Formula, Space group, System, Functional, Result
hexagonal NbSi2, "P6222, no. 180", "vacancy-mediated iron diffusion, occupying the Nb lattice site, associated with a missing Nb atom", RPBE on r2SCAN geometries, μ(Fe) in the lowest-energy state 0 Bohr magnetons
hexagonal Ti2AlN, "P63/mmc, no. 194", iron at an interstitial site, r2SCAN, Fe magnetic moment 2.07 Bohr magnetons; relaxation volume 9.6 Å^3; shortest iron-aluminum distance 2.20 Å; shortest iron-titanium distance 2.55 Å
hexagonal NbB2, "P6/mmm, no. 191", "vacancy-mediated iron diffusion, occupying the Nb lattice site, associated with a missing Nb atom", RPBE on r2SCAN geometries, Fe magnetic moment at the saddle point 1.14 Bohr magnetons
orthorhombic TiSi2, "Cmcm, no. 63", "vacancy-mediated iron diffusion, Ti-site substitution plus Ti vacancy, a < c < b cell convention", optB86b-vdW on r2SCAN geometries, Fe magnetic moment at the saddle point 0 Bohr magnetons
Re, P63/mmc, "Fe migration by the vacancy mechanism, on Re's site, paired with a vacancy of Re", PBEsol on r2SCAN geometries, μ(Fe) in the lowest-energy state 0.17 Bohr magnetons